[PBEsol (partly with r2SCAN force constants) + T-matrix and Boltzmann transport] Ge, phosphorus interstitial (P_i), charge -1, no free-carrier scattering, 1e20 defects/cm³ (remark: the same calculation in r2SCAN missed its lab check on dopants that give free carriers; rough, as its electronic state depends on the k-points; the host's gap nearly or wholly closes in this functional; rough, as an atom is too loosely held to be harmonic; sensitive to a small gap between the defect's levels): mean phonon-defect scattering rate (0.5 THz) = 0.36 ns⁻¹, mean phonon-defect scattering rate (1 THz) = 85 ns⁻¹, mean phonon-defect scattering rate (1.5 THz) = 79 ns⁻¹, mean phonon-defect scattering rate (2 THz) = 91 ns⁻¹, mean phonon-defect scattering rate (3 THz) = 97 ns⁻¹, mean phonon-defect scattering rate (4 THz) = 22 ns⁻¹
[r2SCAN + T-matrix and Boltzmann transport] 4H-SiC, niobium substitutional on silicon (Nb_Si), 4H polytype, quasi-cubic (k) Si site, neutral, 1 unpaired electron, 1e20 defects/cm³ (remark: this method missed its lab check; leaves out scattering by the defect's spin or reorientation; rough, as its electronic state depends on the k-points; the force constants are rough): mean phonon-defect scattering rate (2 THz) = 1.4 ns⁻¹, mean phonon-defect scattering rate (3 THz) = 45 ns⁻¹, mean phonon-defect scattering rate (4 THz) = 270 ns⁻¹, mean phonon-defect scattering rate (6 THz) = 130 ns⁻¹, mean phonon-defect scattering rate (8 THz) = 97 ns⁻¹, mean phonon-defect scattering rate (12 THz) = 84 ns⁻¹
[PBEsol (partly with r2SCAN force constants) + T-matrix and Boltzmann transport] ZnInGaO4 (R3m), beryllium substitutional on gallium (Be_Ga), ordered model, charge -1, no free-carrier scattering, 1e20 defects/cm³ (remark: the same calculation in r2SCAN missed its lab check on dopants that give free carriers; the defect's scattering is probably a little low; the real, disordered material conducts heat much less well): mean phonon-defect scattering rate (1 THz) = 0.39 ns⁻¹, mean phonon-defect scattering rate (1.5 THz) = 2.7 ns⁻¹
[HSE06 (partly with r2SCAN force constants) + T-matrix and Boltzmann transport] beta-Ga2O3 (C2/m), sodium substitutional on gallium (Na_Ga), octahedral Ga site, neutral, 1e20 defects/cm³ (remark: the same calculation in r2SCAN missed its lab check; the longest shear waves are probably too slow; rough, as an atom is too loosely held to be harmonic): mean phonon-defect scattering rate (1 THz) = 11 ns⁻¹
[r2SCAN + T-matrix and Boltzmann transport] zinc-blende InP (F-43m), interstitial N, neutral, 1 unpaired electron, 1e20 defects/cm³ (remark: this method missed its lab check; leaves out scattering by the defect's spin or reorientation; rough, as an atom is too loosely held to be harmonic): mean phonon-defect scattering rate (0.5 THz) = 0.085 ns⁻¹, mean phonon-defect scattering rate (1 THz) = 2.7 ns⁻¹, mean phonon-defect scattering rate (1.5 THz) = 89 ns⁻¹, mean phonon-defect scattering rate (2 THz) = 51 ns⁻¹, mean phonon-defect scattering rate (3 THz) = 49 ns⁻¹
[HSE06 (partly with r2SCAN force constants) + T-matrix and Boltzmann transport] corundum (Al2O3), iron interstitial (Fe_i), neutral, 2 unpaired electrons, 1e20 defects/cm³ (remark: the same calculation in r2SCAN missed its lab check; leaves out scattering by the defect's spin or reorientation): mean phonon-defect scattering rate (2 THz) = 4.6 ns⁻¹, mean phonon-defect scattering rate (3 THz) = 170 ns⁻¹, mean phonon-defect scattering rate (4 THz) = 300 ns⁻¹, mean phonon-defect scattering rate (6 THz) = 190 ns⁻¹, mean phonon-defect scattering rate (8 THz) = 160 ns⁻¹, mean phonon-defect scattering rate (12 THz) = 150 ns⁻¹
[PBEsol (partly with r2SCAN force constants) + T-matrix and Boltzmann transport] AlN, cobalt substitutional on aluminum (Co_Al), charge +2, no free-carrier scattering, 1e20 defects/cm³ (remark: the same calculation in r2SCAN missed its lab check on dopants that give free carriers; the defect's scattering is probably a little low; from a small supercell, whose images affect the defect strongly): mean phonon-defect scattering rate (2 THz) = 0.43 ns⁻¹, mean phonon-defect scattering rate (3 THz) = 2.7 ns⁻¹, mean phonon-defect scattering rate (4 THz) = 13 ns⁻¹, mean phonon-defect scattering rate (6 THz) = 150 ns⁻¹, mean phonon-defect scattering rate (8 THz) = 110 ns⁻¹, mean phonon-defect scattering rate (12 THz) = 170 ns⁻¹
[HSE06 (partly with r2SCAN force constants) + T-matrix and Boltzmann transport] baddeleyite-type HfO2, selenium substitutional on oxygen (Se_O), threefold O site, neutral, Se relaxed off the site, 1e20 defects/cm³ (remark: the same calculation in r2SCAN missed its lab check; the host's anharmonic force constants fit less well than usual): mean phonon-defect scattering rate (1.5 THz) = 4.0 ns⁻¹, mean phonon-defect scattering rate (2 THz) = 19 ns⁻¹, mean phonon-defect scattering rate (3 THz) = 82 ns⁻¹, mean phonon-defect scattering rate (4 THz) = 80 ns⁻¹, mean phonon-defect scattering rate (6 THz) = 130 ns⁻¹, mean phonon-defect scattering rate (8 THz) = 130 ns⁻¹
[r2SCAN + T-matrix and Boltzmann transport] monoclinic ZrO2, carbon substitutional on oxygen (C_O), threefold O site, charge -2, no free-carrier scattering, 1e20 defects/cm³ (remark: this method missed its lab check on dopants that give free carriers; the defect's scattering is probably a little low; the host's anharmonic force constants fit less well than usual): mean phonon-defect scattering rate (1.5 THz) = 2.4 ns⁻¹, mean phonon-defect scattering rate (2 THz) = 8.6 ns⁻¹, mean phonon-defect scattering rate (3 THz) = 73 ns⁻¹, mean phonon-defect scattering rate (4 THz) = 81 ns⁻¹, mean phonon-defect scattering rate (6 THz) = 59 ns⁻¹, mean phonon-defect scattering rate (8 THz) = 79 ns⁻¹
[PBEsol (partly with r2SCAN force constants) + T-matrix and Boltzmann transport] AlSb (F-43m), N on Sb's site, charge -1, 1 unpaired electron, no free-carrier scattering, 1e20 defects/cm³ (remark: the same calculation in r2SCAN missed its lab check on dopants that give free carriers; the defect's scattering is probably a little low; leaves out scattering by the defect's spin or reorientation): mean phonon-defect scattering rate (0.5 THz) = 0.23 ns⁻¹, mean phonon-defect scattering rate (1 THz) = 4.7 ns⁻¹, mean phonon-defect scattering rate (1.5 THz) = 26 ns⁻¹, mean phonon-defect scattering rate (2 THz) = 100 ns⁻¹, mean phonon-defect scattering rate (3 THz) = 150 ns⁻¹